GeSb₂Te₄(0001)/Lu₂Si₂O₇(010) stack by r2SCAN+rVV10 with HSE06 band edges → valence band step from Lu₂Si₂O₇ to GeSb₂Te₄ 2.26 eV
CaH₂(100)/YN(100) stack by r2SCAN+rVV10 with HSE06 band edges → valence band step from YN to CaH₂ -1.03 eV, conduction band step from YN to CaH₂ 2.03 eV